With r2SCAN, we obtain for hexagonal Zr [#194] (tensile loading in the [2-1-10] direction, uniaxial stress state) a bond length d of the most stretched Zr–Zr pair at a tensile strain of 5.3% of 3.419 angstrom, a bond length d of the most stretched Zr–Zr pair at a tensile strain of 6.2% of 3.449 angstrom and a bond length d of the most stretched Zr–Zr pair at a tensile strain of 7.5% of 3.490 angstrom.